ScInTe3 (R3m) by r2SCAN+rVV10 → exfoliation energy 22.8 meV/Å^2
monoclinic SbSe2 (C2/m, #12) by vdW-DF-cx → exfoliation energy 26.7 meV/Å^2
CrCl2F (Immm) by r2SCAN+rVV10 → exfoliation energy 13.9 meV/Å^2